Al-Co-Mo-Ni compound AlCoMoNi (Pmmm)
functional: SevenNet-0 (machine-learned potential)
modulus of rigidity (Hill average): 59.16 GPa
polycrystalline Young's modulus (Hill): 161.1 GPa
Poisson's ratio (Hill): 0.362
polycrystalline longitudinal sound velocity: 5.913 km s⁻¹
shear sound speed (polycrystalline): 2.751 km s⁻¹
Debye temperature Θ_D from the average sound velocity: 394.6 K

Ba-Lu compound BaLu3 (P4/mmm), in the unit cell of BaLa3
functional: PBEsol
in-plane ρλ product: 13.63 10⁻¹⁶ Ω m²
ρλ along the c-axis: 35.92 10⁻¹⁶ Ω m²